orthorhombic GdFe(CN)6·4H2O (Cmcm); r²SCAN+rVV10; B/G: 3.14; P-wave velocity VP: 4.78 km/s; vt: 2.26 km/s; Debye sound velocity vD: 2.55 km/s; Debye temperature TD: 331 K; minimum lattice contribution to the thermal conductivity: 0.99 W/(m K)
tetragonal Ga4AgIr3Sr2 (P-4m2); r2SCAN meta-GGA (remark: metallic, and in good metals electrons carry most of the heat); B/G: 3.88; P-wave velocity VP: 3.89 km/s; vt: 1.70 km/s; Debye sound velocity vD: 1.92 km/s; Debye temperature TD: 213 K; minimum lattice contribution to the thermal conductivity: 0.56 W/(m K)
hexagonal AuCaSi (P-6m2); r2SCAN meta-GGA (remark: metallic, and in good metals electrons carry most of the heat); B/G: 2.11; P-wave velocity VP: 4.09 km/s; vt: 2.20 km/s; Debye sound velocity vD: 2.46 km/s; Debye temperature TD: 262 K; minimum lattice contribution to the thermal conductivity: 0.60 W/(m K)
tetragonal Fe2WV (P4/mmm); r2SCAN meta-GGA (remark: metallic, and in good metals electrons carry most of the heat); B/G: 2.02; P-wave velocity VP: 5.22 km/s; vt: 2.85 km/s; Debye sound velocity vD: 3.18 km/s; Debye temperature TD: 401 K; minimum lattice contribution to the thermal conductivity: 1.1 W/(m K)
tetragonal Au4MgBa2Ge3 (P-4m2); r2SCAN meta-GGA (remark: metallic, and in good metals electrons carry most of the heat); B/G: 2.50; P-wave velocity VP: 3.33 km/s; vt: 1.70 km/s; Debye sound velocity vD: 1.91 km/s; Debye temperature TD: 200 K; minimum lattice contribution to the thermal conductivity: 0.46 W/(m K)
tetragonal In6Ir4Ba (I-42m); r2SCAN meta-GGA (remark: metallic, and in good metals electrons carry most of the heat); B/G: 3.39; P-wave velocity VP: 3.79 km/s; vt: 1.74 km/s; Debye sound velocity vD: 1.97 km/s; Debye temperature TD: 207 K; minimum lattice contribution to the thermal conductivity: 0.51 W/(m K)
hexagonal Al3Pd2IrSc3 (P-62m); r2SCAN meta-GGA (remark: metallic, and in good metals electrons carry most of the heat); B/G: 4.24; P-wave velocity VP: 4.97 km/s; vt: 2.10 km/s; Debye sound velocity vD: 2.38 km/s; Debye temperature TD: 273 K; minimum lattice contribution to the thermal conductivity: 0.76 W/(m K)
cubic MnNi5Se8 (F-43m); r2SCAN meta-GGA (remark: metallic, and in good metals electrons carry most of the heat); B/G: 2.86; P-wave velocity VP: 4.26 km/s; vt: 2.08 km/s; Debye sound velocity vD: 2.34 km/s; Debye temperature TD: 263 K; minimum lattice contribution to the thermal conductivity: 0.67 W/(m K)
monoclinic SnGe2S6 (C2/c); r²SCAN+rVV10; B/G: 1.60; P-wave velocity VP: 3.68 km/s; vt: 2.15 km/s; Debye sound velocity vD: 2.38 km/s; Debye temperature TD: 245 K; minimum lattice contribution to the thermal conductivity: 0.53 W/(m K)
GdNiAl2 (Cmcm); r2SCAN meta-GGA (remark: metallic, and in good metals electrons carry most of the heat); B/G: 1.72; P-wave velocity VP: 5.11 km/s; vt: 2.93 km/s; Debye sound velocity vD: 3.25 km/s; Debye temperature TD: 369 K; minimum lattice contribution to the thermal conductivity: 0.89 W/(m K)
vacancy-ordered double perovskite rubidium hexachloropalladate (Fm-3m); r²SCAN+rVV10; B/G: 1.80; P-wave velocity VP: 3.15 km/s; vt: 1.78 km/s; Debye sound velocity vD: 1.98 km/s; Debye temperature TD: 199 K; minimum lattice contribution to the thermal conductivity: 0.43 W/(m K)
α-indium iodate; r2SCAN meta-GGA; B/G: 1.98; P-wave velocity VP: 3.07 km/s; vt: 1.69 km/s; Debye sound velocity vD: 1.88 km/s; Debye temperature TD: 221 K; minimum lattice contribution to the thermal conductivity: 0.56 W/(m K)